Calculated properties

Calculations on a silicon–germanium divacancy (V_Si–V_Ge) in zinc-blende SiGe (ordered alloy, S = 1 center, net charge -2, symmetry ~Cs) with HSE06 hybrid DFT yield a summed spin population Σρ(Ge) of 1.29 electrons and a summed spin population Σρ(Si) of 0.71 electrons.